{"compound": "GaVS2", "space_group": "P-6m2", "method": "r²SCAN", "volume [Å³/atom]": 17}
{"compound": "RhPtZnAl", "space_group": "P4mm", "method": "r²SCAN", "DOS at the Fermi level [per eV per atom]": 0.28}
{"compound": "ZrNiZn5", "space_group": "P4/mmm", "method": "r²SCAN", "volume [Å³/atom]": 16}
{"compound": "Pd2CuBi", "space_group": "Fm-3m", "method": "r²SCAN", "real part of the dielectric function at 633 nm": 2.7, "ε″(633 nm)": 10}
{"compound": "CaO2", "space_group": "I4/mmm", "method": "r2SCAN shifted to the HSE06 gap", "direct absorption onset at α = 1 μm⁻¹ [eV]": 5.13, "theoretical optical absorption onset relative to Eg [eV]": 0.10, "direct absorption onset at α = 10 μm⁻¹ [eV]": 5.78, "direct absorption coefficient at 589 nm [per μm]": 0.00, "theoretical maximum power conversion efficiency of a 0.5 μm thick solar cell from direct absorption [%]": 0.0}
{"compound": "La5Cu2Ge", "space_group": "I4/mcm", "method": "r²SCAN", "magnetic moment per atom [Bohr magnetons per atom]": 0.1}
{"compound": "Rh2SnS3", "space_group": "P-3m1", "method": "HSE06", "theoretical Eg^SOC [eV]": 0.00}
{"compound": "LaYPdAu", "space_group": "F-43m", "method": "r²SCAN", "NN La–Au separation [Å]": 3.15, "NN La–Pd separation [Å]": 3.15, "NN Y–Pd separation [Å]": 3.15}
{"compound": "RbMnSn2Cl8", "space_group": "P-1", "method": "r2SCAN+U+rVV10", "formation enthalpy [eV/atom]": -1.4}
{"compound": "SrSc2Si3O10", "space_group": "P21/m", "method": "r²SCAN", "incompressibility [GPa]": 117}
{"compound": "C5HF4N", "space_group": "Pnma", "method": "r²SCAN", "r2SCAN gap without SOC [eV]": 3.95}
{"compound": "Ni4IrPt4", "space_group": "I4/mmm", "method": "r²SCAN", "theoretical Eg [eV]": 0.0}